Calculated properties

| Crystal | Space group | Method | Remark | Result |
|---|---|---|---|---|
| LiNiGaF6 | #102 | r²SCAN | the magnetic order is undecided | largest atom-resolved magnetic moment 1.73 μB; volume magnetization μ0M 0.25 T; min(E_non-FM) − EFM 0.0 meV per magnetic atom |
| LiMnVO5 | #5 | r2SCAN+U | - | largest atom-resolved magnetic moment 2.50 μB; volume magnetization μ0M 0.00 T; min(E_non-FM) − EFM -9 meV per magnetic atom |
| NbCoGe | Pnma | r²SCAN | the magnetic order is undecided | largest atom-resolved magnetic moment 0.55 μB; volume magnetization μ0M 0.00 T; magnitude of the spin polarisation of the Fermi-level density of states 0.0 %; min(E_non-FM) − EFM -2 meV per magnetic atom |
| Sc4MgAl8 | R3m | r²SCAN | - | largest atom-resolved magnetic moment 0.44 μB; volume magnetization μ0M 0.11 T; magnitude of the spin polarisation of the Fermi-level density of states 10 %; min(E_non-FM) − EFM 29 meV per magnetic atom |
| Na2RuSbO6 | R-3 | r²SCAN | - | crystallographic density Dx 4.81 g/cm³; energy relative to competing phases 1 meV atom⁻¹; cohesive energy Ec 4.39 eV atom⁻¹ |
| MgZrI4 | #156 | r2SCAN+rVV10 | - | formation energy per atom -1.09 eV atom⁻¹ |
| Li2Pt2Ga3Sn | #160 | r²SCAN | - | formation energy per atom -0.56 eV atom⁻¹ |
| MgZnTcO4 | #44 | r²SCAN | - | crystallographic density Dx 5.53 g/cm³; cohesive energy Ec 5.03 eV atom⁻¹ |
| U4O11 | #65 | r2SCAN+U | - | formation energy per atom -3.25 eV atom⁻¹ |
| K2SnAs2S6 | #147 | r2SCAN+rVV10 | - | Debye velocity vD 2.62 km/s; max. P-wave velocity VP over all directions 5.18 km/s; slowest speed of sound in any crystal direction 1.92 km/s; acoustic impedance Z (polycrystal) 13.9 MRayl; Cahill–Watson–Pohl κL,min at T = 300 K 0.56 W/(m K) |
| Ba3Cu5O10 | #2 | r²SCAN | - | formation energy per atom -1.54 eV atom⁻¹ |
| LuGeSi | #141 | PBE | - | magnetic moment per atom 0.00 μ_B/atom |